compound & space group & system & functional & remark & formation energy [eV] \\
\hline
O20 Sn1 Ti9 & C2/m & neutral tin vacancy, μ_Sn at the Sn-rich limit & DFT-r2SCAN & - & 8.94 \\
Cu2MgSiSe4 & Pmn21 & neutral Si vacancy, Si-rich & DFT-r2SCAN & ends as Cu on Si's site beside a vacancy of Cu & 2.33 \\
Mg2 Pt1 Si1 & P6_3/mmc & neutral platinum vacancy, μ_Pt at the Pt-rich limit & DFT-r2SCAN & ends as another defect, in which one Si atom has moved into the empty site & 3.74 \\
Rh2 Sn1 & Pnma & neutral tin vacancy, μ_Sn at the Sn-rich limit & DFT-r2SCAN & ends as Rh on Sn's site, 5.0 Å from a vacancy of Rh & 2.78 \\
Ga3AlO6 & P-1 & neutral Al vacancy, Al-rich & DFT-r2SCAN & ends as Ga on Al's site beside a vacancy of Ga & 12.69 \\
Ba1 Hf1 O9 Si3 & P-6c2 & neutral silicon vacancy, μ_Si at the Si-rich limit & DFT-r2SCAN & - & 13.26 \\
Sr2AuN & Cmcm & neutral Sr vacancy, site 4c at 0 0.29 0.25, Sr-rich & DFT-r2SCAN & ends as Au on Sr's site beside a vacancy of Au & 2.85 \\
Fe1 La1 Si2 & Cmcm & neutral lanthanum vacancy, μ_La at the La-rich limit & DFT-r2SCAN & - & 4.51 \\
Pd3 Ti2 & Cmcm & neutral titanium vacancy, μ_Ti at the Ti-rich limit & DFT-r2SCAN & ends as Pd on Ti's site beside a vacancy of Pd & 2.00 \\
Hf1 Mn6 Sn6 & P6/mmm & neutral tin vacancy, 2d site at (1/3, 2/3, 0.5), Sn-rich limit & DFT-r2SCAN & - & 1.59 \\